[WC] intermetallic LaZnPb [P6_3mc]: density of states within about 0.2 eV of the Fermi energy = 0.697 states/eV per atom
[r2SCAN] intermetallic NbPt2 [Immm], +3% uniaxial strain along [010]: density of states within about 0.2 eV of the Fermi energy = 0.518 states/eV per atom, average Fermi velocity = 6.577 10⁵ m/s, energy difference ΔE with respect to the unstrained lattice = 9.414 meV/atom, applied uniaxial stress (σ > 0 for tension) = 6.522 GPa
[AM05] intermetallic MoAu [P2_1/m] (remark: doubtful): density of states within about 0.2 eV of the Fermi energy = 0.548 states/eV per atom
[HSE12s] intermetallic Ir3Rh [Pm-3m]: density of states within about 0.2 eV of the Fermi energy = 0.783 states/eV per atom
[HSE06] platinum copper boride Pt2CuB [P-3m1], on the lattice of Pt2AgB: density of states within about 0.2 eV of the Fermi energy = 0.231 states/eV per atom, average Fermi velocity = 7.347 10⁵ m/s
[LDA] intermetallic MgAu4Sn [F-43m]: density of states within about 0.2 eV of the Fermi energy = 0.350 states/eV per atom, Voigt–Reuss–Hill shear modulus = 32.51 GPa, polycrystalline Young's modulus (Hill) = 90.28 GPa, c11 = 159.2 GPa, c12 = 123.0 GPa, c44 = 48.15 GPa
[r2SCAN+rVV10] HfZrS2Te2 [P-3m1], +1.5% biaxial strain in the (0001) plane: density of states within about 0.2 eV of the Fermi energy = 0.275 states/eV per atom, mean in-plane stress σ_∥ (positive = tensile) = 1.631 GPa
[optB86b-vdW] cobalt aluminum germanide Co4Al3Ge [P4/mmm], -3% biaxial strain in the (001) plane, other dimensions held: density of states within about 0.2 eV of the Fermi energy = 0.491 states/eV per atom, spin polarization near E_F = 11.70 %, largest local spin magnetic moment μ_spin = 0.484 μB
[r2SCAN] Ba2Au2CoO2Se2 [I4/mmm]: density of states within about 0.2 eV of the Fermi energy = 0.063 states/eV per atom, spin polarization near E_F = -29.13 %, largest local spin magnetic moment μ_spin = 2.527 μB
[PBEsol] SrYPt2Ga2 [P-3m1]: density of states within about 0.2 eV of the Fermi energy = 0.553 states/eV per atom, Voigt–Reuss–Hill shear modulus = 28.35 GPa, polycrystalline Young's modulus (Hill) = 76.27 GPa, c11 = 150.9 GPa, c12 = 91.94 GPa, c13 = 56.14 GPa
[AM05] A15 Nb3Ga [Pm-3n]: density of states within about 0.2 eV of the Fermi energy = 1.521 states/eV per atom
[LDA (VWN)] Mo6PtRh [Pm-3]: density of states within about 0.2 eV of the Fermi energy = 1.177 states/eV per atom